CCSD(T)//PBE0-D3(BJ) run on gas-phase reaction PCl3 + NH3 → PCl2(NH2) + HCl (remark: not checked against measurements; the barrier from the reactants' complex may be much higher) finished: ΔH^‡ at 298 K for one step, referenced to isolated reactants = 41.6 kJ/mol
rev-vdW-DF2//r2SCAN+rVV10 run on surface of amorphous Al2O3, initially clean, with HF adsorbed at an areal density of 2.7 nm⁻², 1.11 nm² surface cell (remark: a rebuilt layer, which a real surface needn't reach; one patch of a glass that a learned potential made) finished: change in the vacuum level from the unmodified surface, with potentials aligned deep in the slab = 0.61 eV
optB88-vdW//rev-vdW-DF2 run on Ru(EtCp)2 adsorbed on Ru(0001) precovered with 5.0 O per nm², surface cell area 1.59 nm² (remark: the same calculation in rev-vdW-DF2 missed its lab check on clean surfaces) finished: binding energy to the surface (negative if bound) = -1.48 eV, adsorption energy penalty vs. the clean surface (positive = weaker binding) = -0.03 eV
rev-vdW-DF2 run on dissociation of adsorbed NiO into adsorbed Ni and O on Ni(111) (remark: the saddle has no imaginary mode on a rigid slab) finished: dTS(Ni-O), breaking bond = 2.39 Å, net charge on the adsorbate at the saddle point (Bader partitioning) = -0.66 e, ΔZPE‡ (forward) = 0.00 eV
DFT (r2SCAN) run on Pca2₁ Hf0.5Zr0.5O2 with 6.25% Ti on the cation sites, (111) film, 0% biaxial strain, one Hf15Zr15Ti2O64 SQS, lowest-barrier unconstrained switching path found, 32 f.u. (remark: not checked against measurements) finished: polarization switching barrier = 43.4 meV per formula unit
rev-vdW-DF2 on r2SCAN+rVV10 geometries run on K adatom on free-standing graphene with a divacancy having 4 edge C atoms substituted by O (remark: not checked against measurements) finished: activation energy for penetration of the sheet from the site where it lands = 3.30 eV
r2SCAN+rVV10 run on freestanding ZrO2 membrane with (101) faces and 8 cation layers, derived from the polar oIII polymorph (Pca2_1), bulk P along [001], 2 surface oxygen per face per 37 Å² cell replaced, each by 2 fluorine atoms (remark: not checked against measurements; it may have no barrier to the lower form; only metastable) finished: effective co-ordination number of cation layer 1, counting inwards from the face with positive bound polarisation charge = 5.9, effective co-ordination number of cation layer 2, counting inwards from the face with positive bound polarisation charge = 7.0, effective co-ordination number of cation layer 3, counting inwards from the face with positive bound polarisation charge = 6.7, effective co-ordination number of cation layer 4, counting inwards from the face with positive bound polarisation charge = 6.4, effective co-ordination number of cation layer 5, counting inwards from the face with positive bound polarisation charge = 6.5, effective co-ordination number of cation layer 6, counting inwards from the face with positive bound polarisation charge = 6.2
HSE06 ΔSCF on r2SCAN geometries run on amorphous In-Ga-Zn-O (In:Ga:Zn = 3:1:1), In atom (neighbours O at 2.02, 2.07, 2.10 and 2.10 Å; nearest metal Ga at 3.13 Å; 2.7 Å from the defect) at an O vacancy (charge +2; the missing O was bonded to 3 In; nearest metals In at 2.6 Å, In at 2.6 Å, In at 2.7 Å, In at 3.1 Å and In at 3.5 Å) (remark: not checked against measurements; a learned potential made the glass; without the cell's charged background, about 0.2 eV higher per unit of positive charge) finished: In 3d core-level binding energy shift relative to the In average in the defect-free film = 0.79 eV
hybrid DFT (HSE06) run on fluorine substituting for oxygen in amorphous InGaZnO4 with a low density of 4.75 g/cm³, O site originally coordinated by Ga (1.83 Å), Zn (2.00 Å) and In (2.06 Å) (remark: a learned potential made the glass; not checked against measurements; one site in one model; includes a lasting rearrangement of the glass) finished: transition level ε(+/-) measured down from the CBM = -0.06 eV
transition-state theory on rev-vdW-DF2//r2SCAN+rVV10 run on Cu2O(100) with 5.6 bridging OH per nm² (a model of copper's native oxide), reaction OH* + aniline → NHPh* + H2O, 1.43 nm² cell, gas at 10 Pa (remark: this method missed its lab check on sticking probabilities) finished: Arrhenius activation energy at 250 °C, relative to the adsorbed state = 0.54 eV, log10[k(250 °C)/s⁻¹] for the adsorbed precursor state reacting = 7.1, log10 kr (reverse reaction, kr in s⁻¹) at 250 °C = 6.8, lg of the reactive collision probability at the surface at 250 °C = -4.0
rev-vdW-DF2 run on reaction Al(C2H5)(Cp)* → Al(C2H5)* + (Cp)* on Al-terminated Al3Ti(110) (remark: this method puts whole depositions too far uphill) finished: reaction energy relative to isolated adsorbed species, without coadsorbate interactions = -0.05 eV
ωB97M-V//ωB97X-D3(BJ) run on gas-phase dissociative electron attachment e⁻ + AuMe(CO) → Au(CO)⁻ + CH3 (remark: not checked against measurements) finished: thermochemical threshold at 0 K = 1.96 eV